Ag1 Br2 K1 in P$\bar{3}$m1, neutral Ag on the K site (Ag$_\text{K}$), supercell size: 36 atoms by PBEsol → average outward breathing displacement of the defect's nearest neighbours -0.170 Å, largest displacement magnitude among host-lattice atoms 0.213 Å
Sn1 Ti2 in P6$_{3}$/mmc, (11$\bar{2}$0) face, 7.0 Å thick film by PBEsol → surface energy per unit area 1.60 J/m2
As3 Ga5 P2 in Imm2 by PBEsol → harmonic mean of the directional hole effective masses 0.136 mₑ, shear modulus (VRH average) 47.17 GPa, modulus of elasticity (Hill average) 117.1 GPa, VRH Poisson's ratio 0.241, empirically estimated Vickers hardness 7.122 GPa
pyrite-type magnesium fluoride, (001) face, 4.9 Å thick film by PBEsol → ionisation energy 8.33 eV